harmonic transition-state theory on RPBE//rev-vdW-DF2 gives the reaction Ru(CO)4* → Ru(CO)3* + CO* on Ru(0001) precovered with 7.9 CO per nm² (1.02 nm² cell) (remark: only an estimate, as no saddle converged; may be too fast, as any rise to the separated fragments isn't counted) a log10 of the probability of reaction per impinging gas molecule at 300 °C, provided the layer does not block it of -6.7.